DFT results

BeSc₂GaZrN₅ in #156; r2SCAN meta-GGA; compression modulus: 206 GPa
TlFeTe₂ in #119; r2SCAN+rVV10; compression modulus: 35 GPa
Cu₃O₂(O₂) in #2; r2SCAN+U; theoretical smallest direct gap: 1.18 eV
CuMgCoO3 in P4/nmm; r2SCAN+U; maximum atomic magnetic moment μ_max: 2.61 μB; magnetization: 0.41 T; modulus of the electron spin polarization P(E_F): 100 %; energetic preference for ferromagnetism over the lowest-lying alternative ordering: -34 meV per magnetic atom
CuCoVO₄ in #74; r2SCAN+U+rVV10; compression modulus: 156 GPa
AgHgSiF₇ (103) in #24; r2SCAN meta-GGA (remark: perhaps lowered by a distortion); surface energy: 0.17 J/m2
HfGeAs₂ in #63, non-spin-polarized; r2SCAN+rVV10; cell volume per atom: 19.7 Å³/atom
Si₂CO₂ in #4; r2SCAN+rVV10; heat of formation: -1.90 eV atom⁻¹